Computed values

[HISS] near-interfacial (V_O + N) defect in the a-Al2O3/bixbyite In2O3(001) heterostructure, 0.0 Å inside the bixbyite In2O3 layer, measured from interface 1 (remark: one site in one model; the same calculation in HSE06 missed its lab check): E_V-referenced ε(0/-1) of bixbyite In2O3 = 2.85 eV